First-principles data

| crystal | symmetry | case | method | remark | result |
|---|---|---|---|---|---|
| Ge | Fd-3m | Zn on Ge's site at the 90° Shockley partial, Burgers vector 1/6⟨112⟩, line along ⟨110⟩, glide plane (111), core structure: glide set, with the double-period reconstruction, one defect per 16.1 Å of line | r²SCAN | - | distance between Zn and its closest neighboring atom at the core, charge -2 2.42 Å; net atomic charge of Zn at the dislocation core from Löwdin population analysis, charge state -2 1.25 e; distance of the lowest-energy site from the dislocation core centre, charge state -2 4.2 Å; Voronoi excess volume, before segregation, of its most favourable core site at charge -2 7.2 % |
| interstitial Zn in amorphous CaMgSi$_{2}$O$_{6}$ | - | total cell charge +1, mean over cells of the lowest-energy site | r²SCAN | this method missed its lab check; a learned potential made the glass | distance between Zn and the closest atom 2.03 Å |